Calculated properties

G0W0 from r²SCAN + r²SCAN relaxation energies predicts that a tungsten dopant on a germanium site in tetragonal GeO2 (remark: spin-orbit coupling matters here, and is left out; less sure for a partly filled d or f shell; the host's gap may be too narrow; not converged with the cell's size; not checked against measurements) has a transition level above valence band (+2/+1) of 1.78 eV.
LAK on r²SCAN geometries gives an O vacancy holding one H (charge 0; as H on metal; the missing O was bonded to 3 In and 1 Zn; nearest metals Zn at 1.8 Å, In at 2.2 Å, In at 2.4 Å, In at 2.4 Å and Ga at 3.7 Å) in non-crystalline InGaZnO4 (remark: not checked against measurements; a learned potential made the glass; it may ionize in a larger cell; this form is never the stable one in HSE06) a standard deviation of the whole ESR pattern from In, Ga and H hyperfine splittings of 695.4 mT, a standard deviation of the whole ESR pattern from In, Ga and H hyperfine splittings (without the nucleus that adds most) of 58.8 mT and a participation ratio of the spin (as a share of a cell of about 170 atoms) of 0.038.
r²SCAN gives SiC (polytype 3C, space group F-43m, dopant Pb, C-site dopant occupancy 3.12%, concentration 1.5×10²¹ cm⁻³) (periodic array of neutral dopants, at the undoped r2SCAN lattice, no spin-orbit coupling) (remark: not checked against measurements) a band velocity relative to the undoped band's (corrected for the array's band folding, conduction band, at the level that one electron per dopant would reach) of 1.02, a spectral weight kept by the unfolded band (conduction band, at the level that one electron per dopant would reach) of 78 %, a share of the band on Pb (conduction band, at the level that one electron per dopant would reach) of 5.6 % and a share of the band on the replaced atom before doping (conduction band, at the level that one electron per dopant would reach) of 0.9 %.
ωB97M-V/C-PCM//B3LYP-D4 predicts that the reaction of the F⁻ anion with SiF3–OSiH3 (model compound for SiO2) that cleaves the Si–O linkage in water (4 further explicit waters, etchant at 1 mol/L, associative path) (remark: this method missed its lab check; no saddle was found, so a constrained structure stands in for it) has a Gibbs energy of the first transition state relative to the separated reactants (Si-F forms, 25 °C) of 30.0 kJ/mol.
PW6B95-D3(BJ)//ωB97X-D3(BJ) gives the gas-phase insertion Ti(N(CH3)2)2Cl2 + SiF2 → Ti(N(CH3)2)2(SiClF2)Cl (remark: the same calculation in ωB97M-V missed its lab check on transition metals' reaction enthalpies) a reaction enthalpy at 298 K of -76.2 kJ/mol.
HSE predicts that a strontium dopant on a germanium site in alpha-GeSe (Pnma) has an only stable charge of 0.00 e.
HSE06 on r²SCAN geometries gives a Ga atom (bonded to 4 O; 3.84 Å from the defect) at an O vacancy with one H 2.9 Å away (charge -1; as H on metal; the missing O was bonded to 1 In, 1 Ga and 2 Zn; the metals nearest to the vacant site are Ga at 1.7 Å, In at 1.9 Å, Zn at 2.2 Å, Zn at 2.3 Å and In at 3.6 Å) in a-In–Ga–Zn–O with cation ratio In:Ga:Zn = 3:2:1 (remark: such values missed their lab check; a learned potential made the glass; it may ionize in a larger cell; metals trap two of the electrons, and in HSE06 such forms are almost never as stable as charge +1) a quadrupole coupling C_Q of ⁷¹Ga of 13.7 MHz.
DD-PBE0 on HSE06 geometries predicts that a titanium dopant on an aluminum site paired with a silicon dopant on an aluminum site in wurtzite AlN (P6_3mc) (charge +1, spin 1/2, about C1 symmetry, nucleus: Al with 4 N at 1.88 to 1.89 Å, 3.13 Å from the atom with the most spin) has a quadrupole coupling eQVzz/h of ²⁷Al of -1.78 MHz and a net spin on the atom (in its Voronoi cell) of 0.004 electrons.
r²SCAN+rVV10 predicts that a gain peak (mostly the antisymmetric C-H stretch of CH3 bonded to N; the higher in wavenumber of 2 such) in the infrared difference spectrum (after less before, reacting groups only, field normal to the surface, 20 cm-1 line width) of the step O-H* + Hf(NMe2)4 → O-Hf(NMe2)3* + HNMe2 on OH/H-terminated Ge(100)-(2×1) (one of each per dimer, all OH on the same side of the dimer row) (1.3 nm² cell) (remark: not checked against measurements; the product may have lower forms) has an infrared intensity gained (per cell, as that of one line of the same height) of 27 km/mol.
HSE predicts that Hf on Si's site next to interstitial Cu in alpha-quartz SiO2 (P3221) (charge 0, spin 1/2, about C1 symmetry, nucleus: O with 1 Si at 1.59 Å and 1 Hf at 1.98 Å, 2.64 Å from the atom with the most spin) (remark: this charge is never the stable one) has a net p spin on the atom (in its PAW sphere) of 0.061 electrons.
r²SCAN predicts that a silicon dopant on an indium site paired with a carbon dopant on a phosphorus site in zincblende InP (charge 0, C3v symmetry, local vibrational mode: the 5th highest of 6 found about its light atoms, in a phonon gap) (remark: its lab check passed, but had no case like this; further local modes may be missing) has an isotope shift of the harmonic wavenumber (¹³C in place of ¹²C at the defect's C) of -0.6 cm-1 and an isotope shift of the harmonic wavenumber (³⁰Si in place of ²⁸Si at the defect's Si) of -2.2 cm-1.
r²SCAN + Boltzmann transport with a constant mean free path gives Nb7B4C4 (Immm) (r2SCAN structure, axes a < b < c) (remark: this method missed its lab check; so anisotropic that a polycrystal's value can lie far from the mean) an apparent carrier density from the size of the mean Hall coefficient at 295 K of 1.12 ×10²² cm⁻³ and a Hall mobility at 295 K per nm of mean free path of 2.78 cm²/(V s).
r²SCAN gives As diffusion along the Σ11 (113)[1-10] symmetric tilt grain boundary in fcc Rh (remark: this method missed its lab check) a segregation energy from its most stable site in bulk Rh (negative if bound) of -0.48 eV.
r²SCAN+rVV10 predicts that the etch step (*Si)SiH3 + *Si-H → *Si-*Si + SiH4(g), where the two that stay were already bonded before the step (SiH4 leaving, with a neighbour's H; once the site has reacted with 2 H2) on Si(100)-(2×1), with one H on each dimer atom (1.18 nm² cell) (remark: not checked against measurements; the atom is taken from another neighbour than the equation's) has a reaction energy (to the separated products, at the best site found) of 1.63 eV.
rev-vdW-DF2//r²SCAN+rVV10 predicts that SiMe3(NHSiMe3) adsorbed on bare GaAs(110) (coverage 0.74 per nm², intact) (remark: the same calculation in r2SCAN+rVV10 missed its lab check) has an adsorption energy (negative if bound) of -0.63 eV.
r²SCAN+rVV10 with HSE06 band edges predicts that molybdenum at an interstitial site in rhombohedral Bi2Te3 (in the growth that favours it most, with chemical potentials relative to the elements of -0.08 eV for Mo) (remark: a lower state may be missing; the defect may not keep this charge in a larger cell; not checked against measurements) has a formation energy with Fermi level at valence band top (charge +4) of 0.70 eV.
ωB97X-D3(BJ) gives the pre-reaction complex of the gas-phase ligand exchange RhHCl2 + BH3 → RhH2Cl + BH2Cl (triplet) a B-Cl distance (bond that the reaction forms) of 3.78 Å and a B-Cl Mayer bond order (bond that the reaction forms) of 0.04.
PBEsol ΔSCF on r²SCAN+rVV10 geometries gives a Ga atom (in C2H5Ga; bonded to C, and to 3 Pd of the surface) of reacted GaEt3 (split into C2H5Ga (on Pd) and 2 × C2H5 (on Pd)) on adsorbate-free Pd (111) facet (coverage 0.95 per nm²) (remark: its lab check passed, but had no case like this; its calibration, in a metal, may not carry over; other products may be lower) a core-level Ga 2p3/2 binding energy (from the Fermi level, calibrated to one measured line) of 1116.17 eV.
r²SCAN gives an O atom (bonded to 3 Ga; 3.23 Å from the defect) at an O vacancy holding one H (charge -1; as H on metal; the missing O was bonded to 3 Ga; nearest metals Ga at 1.4 Å, Ga at 1.5 Å, Ga at 2.6 Å, Ga at 2.8 Å and Ga at 3.4 Å) in non-crystalline Ga2O3 (remark: such values missed their lab check; a learned potential made the glass; the structure isn't a minimum in HSE06; metals trap two of the electrons) a quadrupole coupling C_Q of ¹⁷O of 5.28 MHz and a field-gradient asymmetry η of 0.34.
r²SCAN gives tetragonal (P42/nmc) ZrO2 with uncompensated O vacancies on 3.12% of the O sites (clamped to the polar phase's (111) plane at +2% biaxial strain, in its own lowest orientation, Zr32O62 cell) (remark: the same calculation in r2SCAN+rVV10 missed its lab check) an energy relative to the polar Pca21 film of 14.8 meV per formula unit.
HISS + one-dimensional multiphonon theory with HSE06 coupling predicts that Pb on Zr's site in monoclinic ZrO2 (P21/c) (net spin 0 μB at charge 0 and 1 μB at charge -1) (remark: one charge is never the lowest (negative U); such values missed their lab check badly, and real capture can be far faster) has a direct multiphonon capture cross-section at 300 K (electron capture at charge 0) of 3.6e-16 cm².
HSE gives F on O's site next to Hf on La's site in hexagonal La2O3 (P-3m1) (charge -1, spin 1/2, on the O site with 6 La at a mean 2.73 Å, about C1 symmetry, nucleus: Hf with 5 O at 2.04 to 2.13 Å, part of the defect, 4.2 Å from the atom with the most spin) (remark: the cell is far too small for this state; the isotropic part lacks core polarization) a principal ¹⁷⁷Hf hyperfine value (smallest in size) of -0.30 MHz, a principal ¹⁷⁷Hf hyperfine value (middle in size) of -0.43 MHz and a principal ¹⁷⁷Hf hyperfine value (largest in size) of 2.81 MHz.
ωB97M-V/SMD//B3LYP-D4 gives the Si–N bond-breaking reaction of Si(NH2)(OH)2-N(SiH3)2 (a cluster representing silicon nitride) with HF and H3PO4 in water (3 further explicit waters, etchant at 1 mol/L, its parts already together, associative path) (remark: this method missed its lab check; the change with temperature is unreliable; probably overstates the barrier, as another protonated group would leave first; ωB97M-V's Si-N barriers are far below those from measured etch rates) a Gibbs energy barrier at 80 °C (largest rise from the reactants or any minimum reached first) of 29.5 kJ/mol, a log10 of the Eyring rate per bond in s⁻¹ (80 °C, 1 mol/L of preassociated etchant) of 8.5, a Gibbs energy barrier at 160 °C (largest rise from the reactants or any minimum reached first) of 32.2 kJ/mol and a log10 of the Eyring rate per bond in s⁻¹ (160 °C, 1 mol/L of preassociated etchant) of 9.1.
r²SCAN gives a Ga atom (bonded to 4 O; 3.32 Å from the defect) at an O vacancy holding one H (charge +1; as H on metal; the missing O was bonded to 3 Ga; nearest metals Ga at 1.6 Å, Ga at 2.7 Å, Ga at 3.2 Å, Ga at 3.4 Å and Zn at 3.4 Å) in amorphous Ga-Zn-O with Ga:Zn = 2:1 (remark: such values missed their lab check; a learned potential made the glass) a quadrupole coupling C_Q of ⁷¹Ga of -28.6 MHz and a field-gradient asymmetry η of 0.48.
HSE06 ΔSCF on r²SCAN geometries predicts that an O atom (neighbours In at 2.03 Å (which has 5 O), In at 2.03 Å (6 O), In at 2.12 Å (5 O); 3.04 Å from the defect) at interstitial H (charge -1; as H on metal; nearest metals In at 1.7 Å, Zn at 2.2 Å, Ga at 3.0 Å, In at 3.1 Å and In at 3.5 Å) in a-In–Ga–Zn–O with cation ratio In:Ga:Zn = 10:1:1 (remark: not checked against measurements; a learned potential made the glass; usually not the lowest form at this charge; includes a lasting rearrangement of the glass; without the cell's charged background, about 0.2 eV higher per unit of positive charge) has a core-level O 1s binding-energy shift (relative to its element's mean in the defect-free film) of -0.44 eV.
G0W0@ωB97X-D3(BJ)//ωB97X-D3(BJ) gives gaseous FeH(CO) (name: carbonylhydridoiron) (remark: not checked against measurements) a binding energy of occupied level 7 (counted from the highest, with levels of like energy grouped) of 16.0 eV, a binding energy of occupied level 8 (counted from the highest, with levels of like energy grouped) of 16.1 eV, a binding energy of occupied level 9 (counted from the highest, with levels of like energy grouped) of 16.3 eV, a binding energy of occupied level 10 (counted from the highest, with levels of like energy grouped) of 19.4 eV and a binding energy of occupied level 11 (counted from the highest, with levels of like energy grouped) of 35.2 eV.
ωB97X-D3(BJ) predicts that the reactant complex of the gas-phase protolysis Ir(cod)Cp + HCl → Ir(cod)Cl + CpH (singlet; cod: 1,5-cyclooctadiene) has a Ir-C distance (bond that the reaction breaks) of 2.20 Å, a Ir-C Mayer bond order (bond that the reaction breaks) of 2.00, a H-Cl distance (bond that the reaction breaks) of 1.31 Å, a H-Cl Mayer bond order (bond that the reaction breaks) of 0.88, a Ir-Cl distance (bond that the reaction forms) of 3.81 Å and a Ir-Cl Mayer bond order (bond that the reaction forms) of 0.04.
PBE0-D3(BJ)//ωB97X-D3(BJ) predicts that the reactant complex of the gas-phase ligand exchange NiCp(NO) + AlH3 → NiH(NO) + AlH2Cp (singlet) (remark: not checked against measurements; spin-contaminated) has an enthalpy at 298 K relative to the separated reactants of -28.6 kJ/mol.
rev-vdW-DF2 predicts that the reaction Hf(CpH)Cl* → Hf(CpH)* + Cl* on Hf/N-terminated HfN(100) (remark: this method puts whole depositions too far uphill) has a reaction energy (each species adsorbed separately) of 0.60 eV.
r²SCAN+rVV10//rev-vdW-DF2 predicts that the reaction CCCHCC* → CCHCC* + C* on Al/Ru-terminated RuAl(110) (remark: not checked against measurements; the slab's lower magnetic state isn't used) has a reaction energy (each species adsorbed separately) of -0.29 eV.
RPBE//r²SCAN+rVV10 predicts that the reaction O-H* + O-Ta(OH)4* → (O)2Ta(OH)3* + H2O (condensation; following O-H* + TaCl5 → O-TaCl4* + HCl and then O-TaCl4* + H2O → O-TaCl3(OH)* + HCl and then O-TaCl3(OH)* + H2O → O-TaCl2(OH)2* + HCl and then O-TaCl2(OH)2* + H2O → O-TaCl(OH)3* + HCl and then O-TaCl(OH)3* + H2O → O-Ta(OH)4* + HCl; the grafted Ta is bonded to one O and two OH of the surface) on hydroxylated α-Al2O3 (0001) with a bridging OH density of 15.3 nm⁻² (1.37 nm² cell) (remark: not checked against measurements) has an activation barrier of 0.55 eV, a reverse barrier (from the adsorbed products) of 0.12 eV and an overall barrier (largest rise from any state to a later one, desorption included) of 0.55 eV.
GGA-PBEsol predicts that Mn diffusion in bulk hcp Ru (remark: the same calculation in r2SCAN missed its lab check) has an activation energy including any defect formation of 5.26 eV.